## bare Ru(0001), reaction Hf(MeCp)2Me(OMe) → C14H19HfO* + H* (by C-H scission; Hf(MeCp)2Me(OMe) = methoxo(methyl)bis(methylcyclopentadienyl)hafnium) at a full inhibitor layer of pyridine (bound by pyridine → pyridine*; 2.5 per nm²), 1.57 nm² cell, gas at 10 Pa
transition-state theory on optB88-vdW//r2SCAN+rVV10 results
remark: not checked against measurements; assumes that the H is carried off; the inhibitors move aside, over an unknown barrier; with estimated vibrations
log10 of the net rate per site in s⁻¹ at 150 °C, ignoring competing reactions: -8.5
log10 of the net rate per site in s⁻¹ at 250 °C, ignoring competing reactions: -7.7
log10 of the net rate per site in s⁻¹ at 350 °C, ignoring competing reactions: -7.2

## methylated a-SiO$_2$ representing SiOCH, with surface densities of 2.8 nm⁻² for Si-CH$_3$ and 1.4 nm⁻² for OH, reaction O-[C4H12NSi]* + Ru(EtCp)(dmpd) → O-Ru(EtCp)* + [C4H12NSi]dmpd (Ru(EtCp)(dmpd) = (2,4-dimethylpentadienyl)(ethylcyclopentadienyl)ruthenium) at a full inhibitor layer of bis(dimethylamino)dimethylsilane (bound by SiMe2(NMe2)2 + H* → SiC4H12N* + C2H7N; 0.7 per nm²), at a gas pressure of 10 Pa, in a 1.45 nm² simulation cell
transition-state theory on optB88-vdW//r2SCAN+rVV10 results
remark: not checked against measurements; a higher saddle may lie on the way; one patch of a glass that a learned potential made; the slab may have a lower form; with estimated vibrations
log10 of the net rate per site in s⁻¹ at 150 °C, ignoring competing reactions: -28.8
log10 of the net rate per site in s⁻¹ at 250 °C, ignoring competing reactions: -23.6
log10 of the net rate per site in s⁻¹ at 350 °C, ignoring competing reactions: -20.0

## OH-terminated amorphous Al$_2$O$_3$ (7.2 OH nm⁻²), reaction C2H5O* + H2 → C2H6O + H* at a full inhibitor layer of iodoethane (bound by EtI + H* → C2H5* + HI; 4.5 per nm²), at a gas pressure of 10 Pa, in a 1.11 nm² simulation cell
transition-state theory on ωB97M-V//r2SCAN+rVV10 results
remark: r2SCAN+rVV10 missed its lab check on layers' densities and losses; a lower path may exist; one patch of a glass that a learned potential made; the slab has a lower form
log10 of the net rate per site in s⁻¹ at 150 °C, ignoring competing reactions: -19.4
log10 of the net rate per site in s⁻¹ at 250 °C, ignoring competing reactions: -15.2
log10 of the net rate per site in s⁻¹ at 350 °C, ignoring competing reactions: -12.4
log10 of the net rate per site in s⁻¹ at 450 °C, ignoring competing reactions: -10.5

## amorphous Si$_3$N$_4$ with surface densities of 4.3 NH$_2$ and 4.3 NH per nm², reaction N-H* + Ru(tmm)(CO)3 → N-Ru(CO)3(tmm·H)* (Ru(tmm)(CO)3 = tricarbonyl(trimethylenemethane)ruthenium) at a full inhibitor layer of butanal (bound by butanal → C4H8O*; 0.9 per nm²), at a gas pressure of 10 Pa, in a 1.16 nm² simulation cell
transition-state theory on r2SCAN+rVV10 results
remark: not checked against measurements; from a constrained structure, not a true saddle; its edge-sharing tetrahedra may be unusually reactive; one patch of a glass that a learned potential made; the product can fall back, so it assumes a further step that takes 1 s; the slab has a lower form; the true top may be higher; with estimated vibrations
log10 of the net rate per site in s⁻¹ at 150 °C, ignoring competing reactions: -9.9
log10 of the net rate per site in s⁻¹ at 250 °C, ignoring competing reactions: -10.6
log10 of the net rate per site in s⁻¹ at 350 °C, ignoring competing reactions: -11.1

## bare W(110), reaction Mo(MeCp)(CO)2(NO) → O* + C8H7MoNO2* (Mo(MeCp)(CO)2(NO) = dicarbonyl(methylcyclopentadienyl)(nitrosyl)molybdenum) at a full inhibitor layer of bis(dimethylamino)dimethylsilane (bound by SiMe2(NMe2)2 → SiC4H12N* + C2H6N*; 1.3 per nm²), less one molecule per cell,, 1.48 nm² cell, gas at 10 Pa
transition-state theory on r2SCAN+rVV10 results
remark: not checked against measurements; an upper limit; with estimated vibrations
log10 of the net rate per site in s⁻¹ at 150 °C, ignoring competing reactions: 4.2
log10 of the net rate per site in s⁻¹ at 250 °C, ignoring competing reactions: 4.2
log10 of the net rate per site in s⁻¹ at 350 °C, ignoring competing reactions: 4.1

## OH-terminated amorphous HfO$_2$ (6.7 OH nm⁻²), reaction O-H* + HfCp2Me2 → O-Hf(C5H5)Me2* + CpH (HfCp2Me2 = bis(cyclopentadienyl)dimethylhafnium) at a full inhibitor layer of bis(dimethylamino)dimethylsilane (bound by SiMe2(NMe2)2 + H* → SiC4H12N* + C2H7N; 1.7 per nm²), at a gas pressure of 10 Pa, in a 1.19 nm² simulation cell
transition-state theory on r2SCAN+rVV10 results
remark: not checked against measurements; an upper limit; from a constrained structure, not a true saddle; includes a rearrangement of the surface; one patch of a glass that a learned potential made; the final products' energy is unknown; the true top may be higher; with estimated vibrations
log10 of the net rate per site in s⁻¹ at 150 °C, ignoring competing reactions: -25.4
log10 of the net rate per site in s⁻¹ at 250 °C, ignoring competing reactions: -21.1
log10 of the net rate per site in s⁻¹ at 350 °C, ignoring competing reactions: -18.1